Computed values

Within DFT-r2SCAN, VNiCo4S8 in R3m (ε_biax = +1% in the (0001) plane) is found to have a maximum local spin moment of 2.160 μB, an elastic strain energy of 2.194 meV atom⁻¹ and an average of the two in-plane principal stresses (tension taken as positive) of 2.381 GPa.
In the lab, MnF3 (monoclinic, C2/c) shows an ordered moment of 4 μB (for Mn, 4.2 K). MnF3 in C2/c (90° spin spiral) was studied in vdW-DF-cx+U (remark: doubtful: it relaxed to a cell whose proportions differ from the given one's by over 8%), where its maximum local spin moment equals 3.863 μB and its ΔE vs. the calculation with initially parallel spins equals 26.68 meV per Mn atom.
Within MS2, CrLiSe2 in R-3m is found to have a maximum local spin moment of 2.778 μB.
Within DFT-HSE06, Ag3Mn3VS8 in R-3m (+0.75% biaxial strain in the (0001) plane) is found to have a maximum local spin moment of 3.973 μB.